DFT results

Ti6InAl5 in Immm / DFT (r2SCAN) / shear modulus: 75.7 GPa / Young's modulus: 185 GPa / Poisson ratio: 0.22 / density: 4.49 g/cm³ / hydrostatic bulk modulus: 111 GPa / universal anisotropy index: 0.73
TlCuIO6 in P312 / DFT (r2SCAN) / net moment: 0.12 μB/atom